## gaseous [NiBr2]2
ωB97M-V//PBE0-D3(BJ) results
remark: spin-contaminated; a ground state's spin is unsure
energy of the quintet relative to the singlet: 1.7 kJ/mol

## gaseous RuCl4
r2SCAN-D4//PBE0-D3(BJ) results
remark: a ground state's spin is unsure
energy of the quintet relative to the singlet: -5.1 kJ/mol
energy of the triplet relative to the singlet: 17.5 kJ/mol